Calculated properties

compound; space group; case; functional; remark; result
wurtzite beryllium monoxide; P6_3mc, No. 186; K interstitial; DD-RSH-CAM; "a lower state may be missing; the carriers may be the host's own; the guest may have taken a host atom's site; this method missed its lab check on levels"; "ZPL energy for hole capture by the 0 charge state 8.36 eV; relaxation energy for hole capture in charge state 0 2.31 eV; mean phonon energy of the q → q + 1 hole-capture transition with q = 0 103 meV; Huang–Rhys factor (lower bound) for hole capture in the 0 charge state 22.4; classical barrier for nonradiative hole capture in charge state 0 3.97 eV; free-to-bound emission peak (radiative hole capture, initial q = 0) 6.05 eV"
bare Pt(111); -; "Si atom (in SiH; bonded to H, and to 3 Pt of the surface) of reacted SiH4 (split into SiH (on Pt) and 3 × H (on Pt)), coverage 0.94 per nm²"; r2SCAN on r2SCAN+rVV10 geometries; other products may be lower; "Bader effective charge of silicon in the ground state 2.11 e; QTAIM charge of Si in the presence of the core hole, including the hole's charge 0.76 e; extra electrons in the adsorbate's Bader volumes with the core hole relative to the ground state (overestimate of charge transfer) 2.01"